Within r²SCAN, a Re-on-Ni substitution (Re_{Ni}) in ZrNi2Si2 (I4/mmm) (1 out of 10) is found to have a DOS within ~0.4 eV of EF of 0.519 states/eV per atom.